Calculated properties

| Formula | Symmetry | Case | Theory | Remark | Result |
|---|---|---|---|---|---|
| alpha-Al2O3 | R-3c | Mg on Al's site next to interstitial Cu, charge -1, spin 1/2, about C3 symmetry, nucleus: O with 4 Al at 1.85 to 1.98 Å, 3.39 Å from the atom with the most spin, mean of 3 alike | DD-PBE0 on HSE06 geometries | this charge is never the stable one | isotropic ¹⁷O hyperfine coupling a -5.09 MHz; axial ¹⁷O hyperfine coupling b (A∥ = a + 2b) -0.47 MHz; quadrupole coupling eQVzz/h of ¹⁷O 2.62 MHz; net spin on the atom (in its Voronoi cell) 0.004 electrons |
| monoclinic hafnium oxide | - | $\mathrm{Ta_{Hf}}$-$\mathrm{Y_{Hf}}$ associate, charge +1, spin 1/2, about C1 symmetry, nucleus: O with 3 Hf at 2.03 to 2.15 Å, 2.76 Å from the atom with the most spin | PBEsol on HSE06 geometries | - | isotropic ¹⁷O hyperfine coupling a -5.73 MHz; axial ¹⁷O hyperfine coupling b (A∥ = a + 2b) -12.7 MHz; quadrupole coupling eQVzz/h of ¹⁷O -1.23 MHz; net spin on the atom (in its Voronoi cell) 0.081 electrons |
| HfZrO4 | Pc | F on O's site next to F on O's site, polar orthorhombic phase, Hf and Zr in alternate (001) planes, charge +1, spin 1/2, on the O site with 1 Hf and 2 Zr at a mean 2.11 Å and the O site with 2 Hf and 1 Zr at a mean 2.11 Å, about C1 symmetry, nucleus: O with 2 Zr at 2.13 to 2.14 Å and 2 Hf at 2.13 to 2.28 Å, 2.13 Å from the atom with the most spin | DD-PBE0 on HSE06 geometries | this charge is never the stable one | isotropic ¹⁷O hyperfine coupling a -1.78 MHz; axial ¹⁷O hyperfine coupling b (A∥ = a + 2b) -6.13 MHz; quadrupole coupling eQVzz/h of ¹⁷O 1.07 MHz; net spin on the atom (in its Voronoi cell) 0.067 electrons |
| baddeleyite (zirconia) | - | $\mathrm{N_{O}}$-$\mathrm{N_{O}}$ associate, charge +3, spin 1/2, on the O site with 3 Zr at a mean 2.09 Å and the O site with 3 Zr at a mean 2.09 Å, about C1 symmetry, nucleus: O with 4 Zr at 2.15 to 2.26 Å, 2.63 Å from the atom with the most spin | r²SCAN on HSE06 geometries | in a test radical the isotropic part was over 25% off the all-electron value | isotropic ¹⁷O hyperfine coupling a -3.35 MHz; axial ¹⁷O hyperfine coupling b (A∥ = a + 2b) -1.36 MHz |